SnSbTe₄ (space group C2/m) / r²SCAN+rVV10 / reflectance (450 nm): 64 % / reflectance (550 nm): 63 % / reflectance (633 nm): 63 % / reflectance (650 nm): 63 %
Cr₂Fe₅SiB₂ (space group P4/mbm) / r2SCAN / elastic constant (C11): 370 GPa / elastic constant (C12): 125 GPa / elastic constant (C13): 110 GPa / elastic constant (C33): 271 GPa / elastic constant (C44): 199 GPa / elastic constant (C66): 146 GPa
Mn₅Te₈ (space group C2/m) / r²SCAN+rVV10 / formation energy: -0.45 eV/atom
C₇H₁₁N₃O₂S (space group P-1) / r²SCAN+rVV10 / electrons per atom (filled shells, N 2p): 2.9 / band centre from the valence band top (filled shells, N 2p): -5.37 eV / electrons per atom (filled shells, S 3p): 4.3 / band centre from the valence band top (filled shells, S 3p): -2.15 eV
LaPtSn₃ (space group Cmmm) / r2SCAN / field gradient Vzz (La): -2.62 ×10²¹ V/m² / field gradient's asymmetry (La): 0.96 / quadrupole coupling size (La): 13.1 MHz / highest NQR line (La): 2.52 MHz
TiTa2Pd (space group P4mm) / r2SCAN / states at Fermi level with spin-orbit coupling: 0.79 per eV per atom
La₈C₃N (space group P6₃mc) / r2SCAN / mean Bader charge (La): 0.97 e / mean Bader charge (C): -1.97 e / mean Bader charge (N): -1.82 e
BaSrLa4O8 (space group Pmc21) / r2SCAN / distance to the next valence band: 0.00 eV